Q: What does r²SCAN on HSE06 geometries give for La on Zr's site in monoclinic ZrO2 [P21/c] (charge +2, spin 3/2, about C1 symmetry, nucleus: Zr with 7 O at 2.03 to 2.33 Å, 5.72 Å from the atom with the most spin) (remark: a lower, rearranged state exists; the isotropic part is numerically unsure by about 3 MHz; the isotropic part lacks core polarization; in a test radical the isotropic part was over 25% off the all-electron value)?
A: The isotropic ⁹¹Zr HFCC is -2.23 MHz.